Compound & Symmetry & System & Functional & Theoretical smallest direct gap [eV] & observed \\
\hline
wurtzite AsGa & P6$_3$mc & -1.5% uniaxial deformation along [11$\bar{2}$0] & HSE06@PBE & 1.345 & unstrained AsGa (F-43m): band gap = 1.43 eV (bulk) \\